## La,H-codoped monoclinic HfO2 (P21/c) with La on 3.12% of cation sites and H on 1.56% of anion sites, stress-free, one quasi-random Hf31LaO63H cell
r2SCAN+rVV10 results
effective coordination number of H: 2.8
average bond distance of H to its bonded neighbors: 2.063 Å